We ran r²SCAN on Sr4Nb5O15 (C2/m, no. 12) and found that its K_0 is 196 GPa.
We ran r²SCAN on HfZr2In (P4/mmm) and found that its density of states at the Fermi level with spin-orbit coupling is 0.77 per eV per atom.
When HfZrCO (R3m) is calculated with r²SCAN, the electronic DOS at the Fermi energy is 0.25 per eV per atom.
We ran r²SCAN on Zr2TiSn (P4/mmm) and found that its K_0 is 99 GPa.